| formula | symmetry | theory | remark | result |
|---|---|---|---|---|
| Au2TiAl | Fm-3m | r2SCAN | not checked against measurements; the lattice has imaginary phonons at 295 K in one or more functionals | open Fermi surface sheets as a percentage of total Fermi surface area 100 % |
| L21 Ni2ScAl | - | r2SCAN | not checked against measurements | open Fermi surface sheets as a percentage of total Fermi surface area 43 %; closed hole pockets, proportion of FS area 56 %; closed electron pockets, proportion of FS area 1 % |
| hR6-CaSi2 | - | r2SCAN | not checked against measurements | closed hole pockets, proportion of FS area 39 %; open Fermi surface sheets as a percentage of total Fermi surface area 61 % |
| ZrCuGa | P6_3/mmc | r2SCAN | not checked against measurements; the lattice has imaginary phonons at 295 K in one or more functionals | open Fermi surface sheets as a percentage of total Fermi surface area 41 %; closed hole pockets, proportion of FS area 60 % |
| WRh3 | P6_3/mmc | r2SCAN | not checked against measurements | open Fermi surface sheets as a percentage of total Fermi surface area 71 %; closed hole pockets, proportion of FS area 26 %; closed electron pockets, proportion of FS area 3 % |
| Zr3Al | Pm-3m | r2SCAN | not checked against measurements | open Fermi surface sheets as a percentage of total Fermi surface area 71 %; closed hole pockets, proportion of FS area 29 % |
| α′-Ag3In | - | r2SCAN | not checked against measurements | open Fermi surface sheets as a percentage of total Fermi surface area 49 %; closed hole pockets, proportion of FS area 49 %; closed electron pockets, proportion of FS area 2 % |
| ScGe | Cmcm | r2SCAN | not checked against measurements | open Fermi surface sheets as a percentage of total Fermi surface area 100 % |
| CaPt5 | P6/mmm | r2SCAN | not checked against measurements | open Fermi surface sheets as a percentage of total Fermi surface area 58 %; closed hole pockets, proportion of FS area 40 % |
| B19 MoIr | Pmma | r2SCAN | not checked against measurements | open Fermi surface sheets as a percentage of total Fermi surface area 62 %; closed hole pockets, proportion of FS area 37 % |
| D019 Al3Y | P63/mmc | r2SCAN | not checked against measurements | open Fermi surface sheets as a percentage of total Fermi surface area 90 %; closed hole pockets, proportion of FS area 10 % |
| SrAg5 | P6/mmm | r2SCAN | not checked against measurements | open Fermi surface sheets as a percentage of total Fermi surface area 56 %; closed electron pockets, proportion of FS area 33 %; closed hole pockets, proportion of FS area 11 % |